Calculations on a Zn atom (bonded to 4 O at 1.95 to 2.03 Å) in a-Ga-Zn-O (cation ratio Ga:Zn = 2:1) (defect-free, quenched sample 5) with r²SCAN with semicore states (remark: such values missed their lab check; a learned potential made the glass) yield a ⁶⁷Zn NQCC (C_Q) of 29.0 MHz.
With DD-RSH-CAM, we obtain for substitutional Ni on the B site (Ni(B)) in Al7 B1 N8 (#8) (an ordered alloy) (remark: less sure for a partly filled d or f shell; a charge may not be stable; this method missed its lab check) a (0/+3) charge transition level above the VBM of 0.28 eV, a (0/+3) charge transition level below the CBM of 5.61 eV, a (-2/-1) charge transition level above the VBM of 5.87 eV and a (-2/-1) charge transition level below the CBM of 0.03 eV.
With r²SCAN-D4/SMD//B3LYP-D4, we obtain for HF attack on a Ga(OH)2(H2O)-PH2 cluster representing GaP with Ga–P bond rupture in aqueous medium (3 further explicit waters, etchant at 1 mol/L, an alternative to the lowest path found, a path on which the metal first binds the new group) (remark: this method missed its lab check; the metal has fewer neighbors than in many solids, so may react far more easily than its film; the metal may hold too few waters; ωB97M-V's barriers on metals are below measured ones) a Gibbs free energy barrier at 25 °C (largest rise from the reactants or any preceding minimum) of 59.3 kJ mol⁻¹.
Calculations on H at the Σ3 (111)[1-10] symmetric tilt grain boundary (coherent twin) in fcc Ir (interstitial, 3.12 solute atoms per nm²) with DFT (r2SCAN) (remark: the solute's site lies off the boundary plane) yield a minimum H-Ir distance of 1.96 angstrom, a Bader charge of the H solute of -0.04 e and a dilation normal to the GB plane relative to the clean GB of 0.05 angstrom.
With r²SCAN+rVV10, we obtain for zinc blende AlN with Sr on 12.5% of the cation sites and Ti on 12.5% of the cation sites (stress-free, one quasi-random Al36Sr6Ti6N48 cell) an Al effective coordination number of 3.9, a mean bond length around Al of 1.911 angstrom, a Ti effective coordination number of 3.9, a mean bond length around Ti of 1.925 angstrom, a Sr effective coordination number of 4.0 and a mean bond length around Sr of 2.372 angstrom.
Calculations on an ordered monolayer of the amine C6H7N (R-NH2 → RNH2*, R = phenyl) on clean rutile TiO2(110) (2.61 molecules per nm², 1 per cell) with r²SCAN+rVV10 on rev-vdW-DF2 geometries (remark: this kind of calculation missed its lab check; sensitive to the slab's thickness; such changes were mostly too negative) yield a work function shift relative to the uncoated surface, from the vacuum potential step in the absence of band bending of -1.45 eV.
Calculations on wurtzite Zn0.67Mg0.33O with Ga on 8.33% of the cation sites and compensating vacancies on 4.17% of the cation sites (stress-free, one quasi-random Zn26Mg16Ga4O48 cell) with hybrid DFT (HSE06) (remark: this method missed its lab check) yield a calculated electronic band gap (counting any defect levels) of 2.65 eV.
Calculations on CH3F adsorbed on Si/Ti-terminated C54-TiSi2(131) (axes a < b < c) with detailed balance with unit sticking on rev-vdW-DF2 (remark: this method missed its lab check on binding energies) yield a log10(k_des/s⁻¹) at 200 °C of 7.3, a log10(k_des/s⁻¹) at 300 °C of 8.5 and a log10(k_des/s⁻¹) at 400 °C of 9.4.
Calculations on the etch step F2(g) → F (on 1 Cu) + F (on 3 Cu), with the surface's Cu-Cu and Cu-Cu formed, and Cu-Cu and Cu-Cu parted (F2 breaking its F-F bond) on uncovered Cu2O (111) crystal face (1.24 nm² cell) with r²SCAN+rVV10 (remark: the surface is metastable, as it has a lower form) yield an E_HOMO − E_vac of the slab before reaction of -5.20 eV and a pre-reaction lowest unoccupied energy level of the slab with respect to vacuum of -4.31 eV.
With r²SCAN+rVV10, we obtain for hydroxylated monoclinic ZrO2(001), with 7.5 bridging OH per nm², after adsorbing 5.6 HCl per nm² (1.07 nm² cell) (remark: a rebuilt layer, which a real surface needn't reach) an avg. Bader partial charge prior to modification, surface Zr binding 1 added Cl of 2.68 e, a post-modification mean Bader charge of surface Zr bound to 1 added Cl of 2.68 e, a starting mean length of the surviving Zr–O back bonds at surface Zr to which 1 added Cl will be bonded of 2.170 angstrom and a mean Zr–O back-bond length after modification, intact back bonds of surface Zr bonded to 1 added Cl of 2.135 angstrom.
Calculations on Mn incorporated on an interfacial Sc lattice site in a commensurate Al3Sc(111)/Ru(0001) heterostructure (one solute atom per 0.87 nm², matched at 3:13 surface cells, rotated by 16.1°, Ru strained by 2.7% and 2.7%) with DFT (r2SCAN) (remark: this method missed its lab check; an idealized interface, with no sites tried inside the Ru; the conductor would break within itself first) yield a solute-induced change in the work of separation per solute atom in the Rice-Wang model, solute on the Ru side after fracture (negative = embrittling) of 1.54 eV and a change in work of separation per unit area (solute on the Ru fracture surface) of 0.28 J m⁻².
With DFT (r2SCAN), we obtain for charge-compensated Y/Ce co-doped polar orthorhombic HfO2 (Pca2_1) with Y on 6.25% and Ce on 3.12% of cation sites and vacancies on 1.56% of O sites (stress-free, one quasi-random Hf29Y2CeO63 cell, single domain, axis 1 the long one and 3 along the polarization as counted from fluorite) (remark: not checked against measurements) an elastic stiffness constant C11 of 360 GPa, an elastic stiffness constant C22 of 391 GPa, an elastic stiffness constant C33 of 391 GPa, an elastic stiffness constant C23 of 128 GPa, an elastic stiffness constant C13 of 111 GPa and an elastic stiffness constant C12 of 140 GPa.
Calculations on the transition state for conversion of In(CH3)(NH2)2 and NH3 into In(NH2)3 and CH4 by homogeneous vapor-phase protonolysis (singlet path) with ωB97X-D3(BJ) yield a length of the breaking In–C bond of 2.47 angstrom, a Mayer bond order (MBO) of the In–C bond being broken of 0.50, a length of the breaking H–N bond of 1.32 angstrom, a Mayer bond order (MBO) of the H–N bond being broken of 0.42, an incipient In–N bond distance of 2.17 angstrom and a Mayer bond order of the developing indium–nitrogen bond of 0.58.
With HSE06-D3(BJ)//r²SCAN+rVV10, we obtain for the etch step *Ga + *SbH2 + HBr(g) → *Ga-Br + SbH3(g) (HBr turning SbH2 into SbH3; once the site has reacted with 2 HBr) on uncovered GaSb (110) crystal face (1.58 nm² cell) (remark: its k-points omit Γ, so the gap may be too wide; the saddle covers only a later part of the step) a calculated band gap of the thin slab at the transition state, including surface states of 1.62 eV.
With LAK on r²SCAN geometries, we obtain for an In atom (bonded to 5 O and 1 H; to 6 O without the defect; 2.17 Å from the defect) at an O vacancy holding one H (charge +1; as H on metal; the missing O was bonded to 2 In and 1 Ga; nearest metals Ga at 1.9 Å, In at 2.1 Å, In at 2.2 Å, In at 3.4 Å and In at 3.6 Å) in a-In-Ga-O (cation ratio In:Ga = 2:1) (remark: such values missed their lab check, which had only other elements; a learned potential made the glass) a ¹¹⁵In quadrupole coupling C_Q (eQV_zz/h) of -322 MHz.
Calculations on Ge on Cd's site in zinc-blende CdTe (F-43m) (in its lowest form at each charge) with hybrid DFT (HSE06) (remark: not checked against measurements) yield a defect relaxation volume in charge state +1 at E_F = E_VBM of 3.4 Å3, a defect relaxation volume in charge state +1 at E_F = E_CBM of 17.2 Å3, a sensitivity of the defect formation energy to biaxial tensile strain in the (001) plane, charge state +1, electron chemical potential at the VBM of -6 meV/% and a strain coefficient of the formation energy for uniaxial stress along [110], tension positive, charge state q = +1, E_F = VBM of -3 meV/%.
With G0W0@ωB97X-D3(BJ)//ωB97X-D3(BJ), we obtain for gaseous RhCp(CO)(CNMe) (name: carbonyl(cyclopentadienyl)(methyl isocyanide)rhodium) (remark: not checked against measurements) an E_B of occupied level 1 (numbered from the HOMO, degenerate levels grouped) of 6.7 eV, an E_B of occupied level 2 (numbered from the HOMO, degenerate levels grouped) of 7.6 eV, an E_B of occupied level 3 (numbered from the HOMO, degenerate levels grouped) of 8.4 eV, an E_B of occupied level 4 (numbered from the HOMO, degenerate levels grouped) of 9.1 eV, an E_B of occupied level 5 (numbered from the HOMO, degenerate levels grouped) of 9.1 eV and an E_B of occupied level 6 (numbered from the HOMO, degenerate levels grouped) of 9.8 eV.
With r²SCAN on r²SCAN+rVV10 geometries, we obtain for WS2 (2H polytype, P63/mmc) containing 7.7×10²⁰ Sb atoms per cm³ on 2.08% of its S lattice sites (bulk layered crystal, periodic array of neutral dopants, at the undoped r2SCAN+rVV10 lattice, no spin-orbit coupling) (remark: the same calculation in HSE06 missed its lab check) a calculated Δ(E_C − E_V) on doping for the host-like band edges of -0.067 eV.
With RPBE + harmonic transition-state theory on rescaled r²SCAN geometries and vibrations, we obtain for diffusion of interstitial S in Al2 Pt1 (#225) (at rest S takes a site of Pt and pushes that atom out, under 1 bar of S2, as if the solution stayed dilute and no compound formed) (remark: not checked against measurements; the lowest interstitial has a host atom off its site, which may take a high barrier to reach; in the undisturbed crystal it would dissolve less, bind to vacancies much more strongly and perhaps move faster; beyond the dilute limit, so only a formal value) a log₁₀ of the permeability Φ (atoms m⁻¹ s⁻¹) at 100 °C of -4.1 and a log₁₀ of the permeability Φ (atoms m⁻¹ s⁻¹) at 400 °C of 5.6.
Calculations on the GaAs(110) surface carrying 17.7 adsorbed hydrogen atoms per nm², with no adsorbates beforehand (1.35 nm² cell) with r²SCAN+rVV10 (remark: a rebuilt layer, which a real surface needn't reach; from a provisional projection) yield a baseline mean ICOHP per surviving Ga–As back bond, prior to modification, surface Ga that goes on to bond 1 added H of -5.17 eV and a final-state average ICOHP of the unbroken back bonds to As of surface Ga atoms having 1 added H neighbors of -4.87 eV.
Calculations on the band of the symmetric Ru-C stretch of CH bonded to two C and Ru (one mode per cell) at the reacting site after the step O-H* + RuCp2 → O-Ru(C5H5)* + CpH on hydroxylated monoclinic HfO2(-111), with 2.3 terminal OH and 2.3 bridging OH per nm² (1.3 nm² cell) with r²SCAN+rVV10 (remark: the product may have lower forms) yield an avg. bond length (stretching bonds) of 2.138 angstrom, a Cartesian force constant of the bonded pair projected onto the bond axis of 7.3 eV/Å² and a participation of the named motion in the band of 77 %.
Calculations on thermal ALD of MoSi2 films on a (10-11)-oriented, Si-terminated hexagonal MoSi2 substrate by successive exposures to MoCl4 and SiH3CH3 (doses: 10 Pa for 2 s then 100 Pa for 10 s, with 5 s purges) with a mean-field microkinetic model on r²SCAN+rVV10//rev-vdW-DF2 (worse than guessing on published processes) (remark: this model missed its lab check; some by-products' volatility is assumed; saturation is unsure, as dense layers rebuild the surface; no growth of MoSi2, with solid C favoured; that may be false, as this functional puts deposition too far uphill; not yet steady) yield a net growth per cycle (GPC) of Mo at 200 °C of 0.13 atoms/nm² and a net growth per cycle (GPC) of Si at 200 °C of 0.044 atoms/nm².
With r²SCAN + transition-state theory, we obtain for interstitial hydrogen in amorphous indium hafnium zinc oxide (In:Hf:Zn = 3:1:2) (mean over sites) (remark: a learned potential made the glass; not checked against measurements; in r2SCAN it would probably ionise first at some sites) an order of magnitude (log10) of the per-second rate of the lowest-barrier H hop among the metals at 100 °C, charge state -1 of 0.5, an order of magnitude (log10) of the per-second rate of the lowest-barrier H hop among the metals at 250 °C, charge state -1 of 4.1 and an order of magnitude (log10) of the per-second rate of the lowest-barrier H hop among the metals at 400 °C, charge state -1 of 6.0.
Calculations on Zr on V's site in V2N (P-31m) with optB86b-vdW on r²SCAN geometries (remark: not checked against measurements) yield a solution energy of Zr relative to bulk Zr and bulk V of 0.53 eV.